Computed values

formula  symmetry  system  theory  remark  result
the aqueous cleavage of the Si-H bond of SiH(SiH3)2-H (a cluster model of silicon) by HF  -  6 further explicit waters, etchant at 1 mol/L, associative path  ωB97M-V/SMD//B3LYP-D4  this method missed its lab check; the change with temperature is unreliable  ΔG‡(80 °C, largest rise from reactants or any earlier minimum) 93.4 kJ/mol; log10 k (Eyring, per bond, k in s⁻¹, 80 °C, 1 M etchant) -1.0
α-cristobalite SiO2(101) with 4.9 single silanols per nm²  -  band of the Si-O stretch of OH bonded to Si (mixed with the motion of the slab's own bonds; one mode per cell) at the reacting site after the step O-MoCl3(OH)* + H2O → O-MoCl2(OH)2* + HCl (earlier: MoCl5 binds at O-H and loses Cl as HCl, then H2O replaces the grafted group's Cl with OH, releasing HCl), 1.6 nm² cell  rev-vdW-DF2  such values missed their lab check in r2SCAN+rVV10; the product may have lower forms  band position (harmonic approximation) 900 cm^-1
interstitial Ni in amorphous Si2N2O  -  charge +2, Fermi level at mid-gap, mean over cells' lowest sites  PBEsol on r2SCAN geometries  not checked against measurements; a learned potential made the glass; the guest binds to a flaw of the glass in some cells  dissolution energy relative to bulk Ni 4.15 eV; solution energy (atomic Ni reference) -1.30 eV
GaP (F-43m) with Te replacing 3.12% of the P atoms (7.7×10²⁰ cm⁻³)  -  periodic array of neutral dopants, at the undoped r2SCAN lattice, no spin-orbit coupling  r²SCAN  not checked against measurements; the sampled k-points may miss some valleys  Fermi energy above the conduction band edge for jellium doping of the pure host to the same electron density 0.216 eV
layered hexagonal AlN co-doped with 8.33 cat% Ca and 8.33 cat% Ti, held flat  -  clamped to the wurtzite phase's (0001) plane at -1% biaxial strain, one quasi-random Al40Ca4Ti4N48 cell  HSE06 on r2SCAN+rVV10 geometries  not checked against measurements  energy above the wurtzite film 438.8 meV per formula unit
amorphous In-Ga-Zn-O (In:Ga:Zn = 1:3:6)  -  O atom (neighbours Zn at 1.93 Å (which has 4 O), Zn at 1.96 Å (4 O), Zn at 1.99 Å (4 O), Zn at 2.04 Å (4 O)), defect-free, quenched sample 6  LAK ΔSCF on r2SCAN geometries  not checked against measurements; a learned potential made the glass  O 1s core-level binding energy shift relative to the O average in the defect-free film 0.07 eV
hafnium orthosilicate  I41/amd, No. 141  Al_Si-Si_Hf complex, in its lowest form at each charge  DD-r2SCAN  the supercell may bias an open shell's anisotropy; not checked against measurements  lowest principal elastic dipole moment at charge -2 and EF = Ev (positive sign: defect expands the lattice) 6.5 eV; intermediate principal value of the force dipole tensor (elastic dipole, positive for dilation of the crystal) in the -2 charge state, EF at the valence band top 13.3 eV; largest principal value of the elastic dipole tensor in charge state -2 with the Fermi level at the VBM (positive for lattice expansion) 23.5 eV
wurtzite ZnS  -  stress-free, uniform polarization reversal through the layered hexagonal structure  HSE06 on r2SCAN+rVV10 geometries  -  calculated band gap (at the transition state) 2.54 eV
bond-breaking step CH3CH2OH* → CH3CHOH* + hydrogen adatom on molybdenum (110) with a preadsorbed CO density of 10.7 nm⁻²  -  1.12 nm² cell  RPBE//rev-vdW-DF2  the reactant is unbound in this method, so this means little  transition-state energy relative to the adsorbed reactant 1.74 eV
iridium dioxide  P42/mnm, No. 136  dissolved Hf, rich limits set by the pure elements or spontaneous vacancies, ignoring other compounds  RPBE on r2SCAN geometries  the same calculation in r2SCAN missed its lab check; this route is in doubt  equilibrium activation energy Q for diffusion via Ir vacancies in the Ir-rich limit, measured from its lowest-energy site 6.26 eV; equilibrium Ea for Ir-vacancy-assisted diffusion from the ground-state site, O-rich 4.44 eV
gas-phase dissociative ionization e⁻ + Co(acac)(CO) → Co(CO)⁺ + acac + 2 e⁻  -  acac: acetylacetonato  PBE0-D3(BJ)//ωB97X-D3(BJ)  not checked against measurements  thermochemical threshold Eth(0 K) 11.32 eV
an intermediate of the gas-phase reaction Hf(CH3O)(MeCp)2(CH3) + HOSiH2OSiH2OH → Hf(OSiH2OSiH2OH)(CH3O)(MeCp)(CH3) + MeCpH  -  singlet, whose only reacting bonds are the old H-O and the new H-C; path: direct proton transfer from the second OH; second reactant: a molecular model of a pair of neighbouring silanols; surface modeled: silica; MeCpH: 1-methylcyclopentadiene  r2SCAN-D4//ωB97X-D3(BJ)  not checked against measurements  H_rel (298 K, separated reactants as zero) -70.3 kJ/mol
the aqueous equilibrium [Sb(OH)6]⁻ + H4SiO4 ⇌ [Sb(H3SiO4)(OH)5]⁻ + H2O  -  ligand, in any protonation state: silicate  PBE0-D3(BJ)/SMD//B3LYP-D4 with no outer waters  not checked against measurements, and ωB97M-V/SMD's mean absolute error on binding constants is 9.3 log units  logarithm of the equilibrium constant (log_10 K) at 25 °C 2.8
cubic La2O3  Ia-3  Sn on La's site, on the 8a site with 6 O neighbours at a mean 2.45 Å  r2SCAN with HSE06 band edges  this method missed its lab check on levels  zero-phonon line energy E_ZPL for capture of a hole by the defect with charge -3 4.44 eV; Franck–Condon shift for hole capture at charge -3 0.81 eV; mean phonon energy of the q → q + 1 hole-capture transition with q = -3 42 meV; S (Huang–Rhys, lower bound) for h⁺ capture at q = -3 19.4; classical hole capture barrier (q = -3) 4.05 eV; full width at half maximum of the emission band at 300 K for hole capture at charge -3 0.53 eV
Mg-doped tetragonal (P42/nmc) HfO2 with Mg on 6.25% of cation sites and compensating vacancies on 3.12% of O sites  -  clamped to the polar phase's (111) plane at -2% biaxial strain, in its own lowest orientation, one quasi-random Hf30Mg2O62 cell  LDA  not checked against measurements; the tetragonal cell is distorted, and is tetragonal only on average  direction-averaged optical permittivity 4.94
4H-carborundum  -  P_C-Sc_Si complex, on the quasi-cubic site of C and the quasi-cubic site of Si, net spin 1 μB at charge +1 and 0 μB at charge 0  HISS  from an extrapolated curve; such barriers missed their lab check, and real ones can be far lower  classical hole trapping barrier from configuration-coordinate potential energy curves, defect charge 0 before capture 0.00 eV
amorphous Al2O3 on the (-201) surface of β-Ga2O3  -  O atom (bonded to 3 Ga at 1.82 to 1.98 Å; 4.4 Å from the defect's centre; 5.9 Å into the β-Ga2O3 from the interface) at an O vacancy with added 2 H (charge +4; 2.5 Å into the β-Ga2O3 from the interface) in a stack  r2SCAN ΔSCF on HSE06 geometries  atoms' shifts narrowly missed their lab check; one small model of the interface; the glass has partly ordered; includes a wider rearrangement of the stack; atoms move off their sites; the passivant doesn't stay bonded at the defect  O 1s chemical shift relative to the same atom in the absence of the defect 0.72 eV
the aqueous oxidation of the Si-H bond of Si(GeH3)3-H (a cluster model of SiGe) by ClO⁻  -  3 further explicit waters, etchant at 1 mol/L, an alternative to the lowest path found, one-step oxidation  ωB97M-V/C-PCM//B3LYP-D4  this method missed its lab check; only the oxidant's O transfer was searched, and its Cl transfer may be much faster  ΔG‡(25 °C, largest rise from reactants or any earlier minimum) 91.9 kJ/mol
amorphous ZnSnO3 network  -  reaction Sn-O + H2O → Sn-OH + H-O of one molecule with one Sn-O bond, at one 2.02 Å bond picked for a low transition state, with the attacked Sn bonded to 5 O, and the leaving O to 1 Zn and 2 Sn at angles of 117° and 141° to the bond  transition-state theory on r2SCAN+rVV10  not checked against measurements; a learned potential made the glass; other bonds change too; includes the molecule's move from another atom, where it may react more easily; rough, as the saddle's unstable mode wasn't resolved; no tunnelling or back reaction  base-10 logarithm of the ZPE-inclusive rate prefactor in s⁻¹ at 25 °C 13.2; base-10 logarithm of the ZPE-inclusive rate prefactor in s⁻¹ at 400 °C 13.1; base-10 logarithm of the ZPE-inclusive rate prefactor in s⁻¹ at 900 °C 13.1
adsorbate-free Ge(100) with tilted dimers in a p(2×2) arrangement  -  band of the Hf-N stretch of N bonded to two C, Ge and Hf (mixed with the skeletal bend at N bonded to two C, Ge and Hf; skeletal bend at Ge bonded to three Ge and N; one mode per cell) at the reacting site after the step Hf(NMe2)4 → Hf(NMe2)3* + NMe2*, 1.3 nm² cell  rev-vdW-DF2  not checked against measurements; the product may have lower forms  IR intensity per cell from the dynamic dipole normal to the surface 0.6 km/mol
decomposition of surface-bound Rh(CH2CHCH2) to surface-bound Rh(CH2CHCH) and hydrogen adatom on Rh(100)  -  -  r2SCAN+rVV10//rev-vdW-DF2  the same calculation in rev-vdW-DF2 missed its lab check  transition-state energy relative to the adsorbed reactant 0.33 eV
amorphous oxide of Ga and Zn in the atomic ratio 5:1  -  O atom (bonded to 3 Ga; 3.99 Å from the defect) at interstitial H (charge -1; as a hydroxyl; nearest metals Ga at 2.3 Å, Ga at 2.3 Å, Zn at 3.0 Å, Ga at 3.0 Å and Ga at 3.1 Å)  r²SCAN  such values missed their lab check; a learned potential made the glass; the structure isn't a minimum in HSE06; metals trap two of the electrons  oxygen-17 quadrupolar coupling C_Q 4.07 MHz; quadrupole asymmetry parameter η 0.59
ditantalum carbide  P-3m1, No. 164  O trapped at a vacancy of C, O next to 6 Ta  r2SCAN+rVV10 on rescaled r2SCAN geometries  not checked against measurements  ZPE-uncorrected E_bind(O_i–vacancy) with attraction taken as positive 2.51 eV; zero-point-corrected vacancy binding energy E_bind of interstitial O (ZPE from r2SCAN, positive when binding is favorable) 2.56 eV
hafnium dioxide  Pca21, No. 29  Mg_Hf-H_i complex, charge -1, C1 symmetry, local vibrational mode: the 2nd highest of 2, a bend or wag of H across its bond to O  r²SCAN  -  harmonic wavenumber ν̃ 899 cm^-1